r2SCAN gives Li2HF (P3m1) a net spin moment of 0.00 μB/atom.
r2SCAN+U gives Ca₂CoPaO₆ (R3̄) a computed band gap of 3.00 eV.
r2SCAN+rVV10 predicts that CsTlBr₂ (Amm2) has a net spin moment of 0.00 μB/atom.
r2SCAN predicts that CaHgGa (P6̄m2) has an energy width of the hyperbolic regime of 0.00 eV, a chroma of 20, a L* of 86, a CIELAB a* of -1, a color coordinate b* of 20 and a lowest principal plasma energy of 4.14 eV.
r2SCAN predicts that NaAsF6 (P312) has a net spin moment of 0.00 μB/atom.
r2SCAN gives K2UTiO6 (Fm-3m) a mass per unit volume of 5.69 g cm⁻³, an energy relative to the most stable decomposition products of 20 meV per atom and a crystal binding energy relative to isolated atoms of 5.88 eV per atom.
r2SCAN, of the electrons alone, at long wavelengths gives CsK₂OI (P4/mmm) a birefringence magnitude of 0.069 and a refractive index (RI) of 1.758.
r2SCAN, from the Fermi surface gives YNb₆Sn₆ (P6/mmm) a ⟨ħω_p⟩ of 2.17 eV.
Boltzmann equation in PET-MAD, on a structure that the potential relaxed and DFT didn't gives PbMgGe2O6 (C2/c) (temperature: 300) a fractional contribution of the wave-like channel to κph at T = 300 K from the BTE using a machine-learning potential (MLP) of 15 %, a τ_4ph⁻¹/τ_tot⁻¹ for heat-carrying phonons at T = 300 K (machine-learned potential, Boltzmann equation) of 7 % and a MLIP-BTE mean free path Λ50 at 50% thermal conductivity accumulation at 300 K of 21.2 nm.
r2SCAN predicts that Zn₂As₂O₇ (C2/m) has a me* of 0.32 m_e.
r2SCAN predicts that Pd₃Tl₂Se₂ (R3̄m) has a ΔHf of -0.40 eV per atom.
r2SCAN predicts that NaNbSe2 (P63/mmc) has a computed smallest direct band-gap energy Eg,dir of 1.31 eV.